LDA (VWN) run on 3R-WSe2 (remark: doubtful: it includes the strain energy of another functional's geometry) finished: energy relative to the trigonal prismatic (2H) structure = 2.41 meV/atom